With r2SCAN, we obtain for the FeAuSb4(110) surface (space group P2/m) (d_slab = 6.3 Å) a vacuum work function of 4.47 eV.
With HSE06, we obtain for the (110) surface of Zr2Ni2In (space group Cmmm) (11.3 Å film) a vacuum work function of 3.67 eV.
Calculations on the ordered Sr0.5Ca0.5Te2(100) surface (space group P4/nbm) (d_slab = 13.7 Å) with PBEsol yield an E_surf of 0.46 J/m².
With HSE06, we obtain for the TaPt3Ni(001) surface (space group C2/c) (d_slab = 8.9 Å) a vacuum work function of 5.14 eV.
Calculations on the (311) surface of RaF2 (space group Fm-3m) (9.5 Å film) with r2SCAN yield an ionisation energy of 6.19 eV.
With r2SCAN+SOC, we obtain for the (101) surface of rutile WO2 (space group P42/mnm) (9.4 Å film) an E_surf of 1.12 J/m².
With HSE06, we obtain for the EuHfS3(001) surface (space group Pnma) (d_slab = 12.9 Å) a theoretical electronic band gap of 1.34 eV.
Calculations on Te substituting for P in Ta4CoP (space group I422) (1 in 4) with LDA yield a density of states N(E) averaged over approximately EF ± 0.4 eV of 0.699 states/eV per atom.